{"compound": "CaSrO2", "space_group": "R-3m", "system": "at 600 K", "method": "DFT-r2SCAN", "median phonon MFP for thermal transport [nm]": 13, "median group velocity of heat-carrying phonons [km/s]": 3.4, "median relaxation time of heat-carrying phonons [ps]": 3.6}
{"compound": "FeAu3O6", "space_group": "C2/m", "system": "at 600 K", "method": "r²SCAN+U", "median phonon MFP for thermal transport [nm]": 23, "median group velocity of heat-carrying phonons [km/s]": 2.7, "median relaxation time of heat-carrying phonons [ps]": 7.8}
{"compound": "TeSe2", "space_group": "C2", "system": "at 300 K", "method": "r²SCAN+rVV10", "median phonon MFP for thermal transport [nm]": 18, "median group velocity of heat-carrying phonons [km/s]": 1.8, "median relaxation time of heat-carrying phonons [ps]": 9.8}
{"compound": "Cr(PO4)F", "space_group": "C2/c", "system": "at 300 K", "method": "r²SCAN+U", "median phonon MFP for thermal transport [nm]": 15, "median group velocity of heat-carrying phonons [km/s]": 3.3, "median relaxation time of heat-carrying phonons [ps]": 4.7}
{"compound": "zinc metavanadate", "space_group": "P-1", "system": "at 300 K", "method": "DFT-r2SCAN", "median phonon MFP for thermal transport [nm]": 19, "median group velocity of heat-carrying phonons [km/s]": 3.2, "median relaxation time of heat-carrying phonons [ps]": 5.5}
{"compound": "barium metasilicate", "space_group": "C2/c", "system": "at 600 K", "method": "DFT-r2SCAN", "median phonon MFP for thermal transport [nm]": 21, "median group velocity of heat-carrying phonons [km/s]": 2.5, "median relaxation time of heat-carrying phonons [ps]": 8.1}
{"compound": "barium zinc oxysulfide", "space_group": "Cmcm", "system": "at 300 K", "method": "DFT-r2SCAN", "median phonon MFP for thermal transport [nm]": 26, "median group velocity of heat-carrying phonons [km/s]": 2.4, "median relaxation time of heat-carrying phonons [ps]": 10}
{"compound": "InRhF6", "space_group": "R-3", "system": "at 600 K", "method": "DFT-r2SCAN", "median phonon MFP for thermal transport [nm]": 14, "median group velocity of heat-carrying phonons [km/s]": 3.0, "median relaxation time of heat-carrying phonons [ps]": 4.5}
{"compound": "AuAgSr2O4", "space_group": "C2/m", "system": "at 600 K", "method": "DFT-r2SCAN", "median phonon MFP for thermal transport [nm]": 10, "median group velocity of heat-carrying phonons [km/s]": 2.0, "median relaxation time of heat-carrying phonons [ps]": 5.8}
{"compound": "ScAgPo2", "space_group": "P-3m1", "system": "at 300 K", "method": "r²SCAN+rVV10", "median phonon MFP for thermal transport [nm]": 3.6, "median group velocity of heat-carrying phonons [km/s]": 1.4, "median relaxation time of heat-carrying phonons [ps]": 2.6}
{"compound": "Mg2BaO3", "space_group": "Immm", "system": "at 600 K", "method": "DFT-r2SCAN", "median phonon MFP for thermal transport [nm]": 3.6, "median group velocity of heat-carrying phonons [km/s]": 3.3, "median relaxation time of heat-carrying phonons [ps]": 1.4}
{"compound": "Bi2CaO6", "space_group": "P-31m", "system": "at 300 K", "method": "DFT-r2SCAN", "median phonon MFP for thermal transport [nm]": 36, "median group velocity of heat-carrying phonons [km/s]": 2.3, "median relaxation time of heat-carrying phonons [ps]": 14}